Calculated properties

OsGa3 in #136, H_i by r²SCAN with HSE06 band edges → transition level (1+/1-) above Ev 0.86 eV, transition level (1+/1-) below Ec 0.28 eV
HgBeSe2 in #33, Hg_i by r²SCAN with HSE06 band edges → acceptor level (0/1-) above Ev 1.84 eV, acceptor level (0/1-) below Ec 0.08 eV
FeN2 in Pnnm, (010) surface, ending in N over Fe by r2SCAN → site-projected magnetic moment of the outermost Fe atoms 2.41 Bohr magnetons
C22H34Co2N2O20(100) surface in #2, top layer O (out of CO), then a half layer of H, CO, O, a half layer of H, H, C (out of CO) and C, from the bulk band edges by HSE06 → electron affinity χ 3.2 eV
Pb2MnBr6 in #12 by HSE06 → calculated single-layer band gap 3.85 eV
Cu3NbSe2S2 in #35, V_Se by HSE06 → donor level (1+/0) above Ev 0.91 eV, donor level (1+/0) below Ec 1.41 eV, acceptor level (0/1-) above Ev 2.28 eV, acceptor level (0/1-) below Ec 0.04 eV
Ba2OTe in #129, N_O by r²SCAN+rVV10 with HSE06 band edges → zero-phonon transition energy for hole capture by the q = -1 defect 1.83 eV, lattice reorganization energy λ (h⁺ capture, initial q = -1) 0.52 eV, avg. phonon energy (h⁺ capture at q = -1) 27 meV, lower bound on the electron–phonon coupling strength (Huang–Rhys S) for hole capture at defect charge -1 19.1, classical energy barrier for hole capture by multiphonon emission at charge -1 0.82 eV, free-to-bound emission peak (radiative hole capture, initial q = -1) 1.31 eV
monoclinic HfO2 in P21/c, Ca on Hf's site next to Sr on Hf's site by HSE06 (remark: the host may rearrange around Ca_Hf–Sr_Hf(-2); the host may rearrange around Ca_Hf(0)) → E_bind (energy released on pairing) for Ca_Hf^{0} + Sr_Hf^{2-} → (Ca_Hf-Sr_Hf)^{2-} 1.17 eV
Mn(PO4)F(01-1) surface in #2, top layer a half layer of O, then P, a half layer of O and 2 O by r²SCAN+U → E_surf 0.8 J/m^2
Ba3Al3As5 in #167, Co_Al, atomic position 18e: 0.27, 0, 0.25 by r²SCAN+rVV10 with HSE06 band edges → acceptor level (0/1-) above Ev 0.51 eV, acceptor level (0/1-) below Ec 1.44 eV, double acceptor level (1-/2-) above Ev 1.31 eV, double acceptor level (1-/2-) below Ec 0.63 eV
zirconia (ZrO2) in #29, C_O, site at 0.13 0.43 0.36, multiplicity 4, Wyckoff letter a by r²SCAN with HSE06 band edges (remark: further charges may be stable) → transition level (4+/3+) above Ev 2.41 eV, transition level (4+/3+) below Ec 3.08 eV, triple donor level (3+/2+) above Ev 2.65 eV, triple donor level (3+/2+) below Ec 2.84 eV, double donor level (2+/1+) above Ev 2.95 eV, double donor level (2+/1+) below Ec 2.54 eV
MgPSeS2 in C2/m, Cl on S's site by r²SCAN+rVV10 with HSE06 band edges → donor level (1+/0) above Ev 1.45 eV, donor level (1+/0) below Ec 2.00 eV, acceptor level (0/1-) above Ev 1.81 eV, acceptor level (0/1-) below Ec 1.64 eV
potassium disilicate (K2Si2O5) in #9, F_O, 4a (0.4, 0.08, 0.22), allowed μi giving the lowest defect ΔHf by r²SCAN with HSE06 band edges → formation energy with the Fermi level at midgap -0.09 eV
SrSnTeO6 in #149, Te_Sn by HSE06 (remark: further charges may be stable) → transition level (2+/0) above Ev 2.65 eV, transition level (2+/0) below Ec 1.94 eV
BaNd2PtO5 in P4/mbm, (001) surface, ending in half a plane of O over BaPt, from the bulk band edges by r2SCAN (remark: 4f levels left out) → valence band maximum below the vacuum level 4.6 eV
InGeTe3 in #162, I_Te by HSE06 → donor level (1+/0) above Ev 1.04 eV, donor level (1+/0) below Ec 0.01 eV